DFT results

Formula; Symmetry; System; Method; Remark; Result
CoNiCuAl; F-43m; -; r²SCAN; doubtful: it includes the strain energy of another functional's geometry; formation energy -0.21 eV per atom
Ta3Al; Cmcm; (001) facet, 4.7 Å film; r²SCAN+SOC; -; surface energy 2.43 J/m²